DFT results

| Compound | Symmetry | Case | experiment | Functional | Remark | Result |
|---|---|---|---|---|---|---|
| wurtzite aluminum nitride | P6$_3$mc | (11$\bar{2}$0) facet, 6.3 Å film | AlN (P63mc): electron affinity 1.9 eV | HSE06@PBE | - | electron affinity 2.72 eV |
| B35 iron germanide | - | (10$\bar{1}$0) facet, 14.3 Å film | - | DFT (PBE) | - | WF 4.39 eV |
| Sc2BiO4Br | P4/mmm | (101) surface, 7.2 Å film | - | DFT (PBEsol) | - | surface formation energy 0.49 J m⁻² |
| Co4Cu5Si3 | P-43m | - | - | DFT (PBE) | - | theoretical density 6.613 g cm⁻³; average nearest-neighbor distance ⟨d$_{NN}$⟩ 2.330 angstrom; lattice parameter a 5.430 angstrom; average distance from Si to its 4 nearest neighbors 2.330 angstrom; average distance from Cu to its 4 nearest neighbors 2.365 angstrom |
| Ba$_2$CoCuO$_6$ | P$\bar{3}$m1 | - | - | AM05 | - | magnetic moment per atom 0.00 μB/atom |
| Al$_2$O$_3$ (alumina) | R$\bar{3}$ | (11$\bar{2}$0) facet, 4.8 Å film | Al2O3 (phase not stated): mean surface energy 0.9 J/m² | PBE+D3(BJ) | doubtful: it includes the strain energy of another functional's geometry | surface formation energy 1.76 J m⁻² |
| galena (lead sulfide) | Fm$\bar{3}$m | (110) facet, 4.2 Å film | PbS (Fm-3m): electron affinity 4.6 eV (300 K) | hybrid DFT (HSE06) | - | electron affinity 2.83 eV |
| KNi$_2$Se$_2$ | I4/mmm | (100) facet, 5.8 Å film | - | MACE-MPA-0 (machine-learned potential) | - | surface formation energy 0.27 J m⁻² |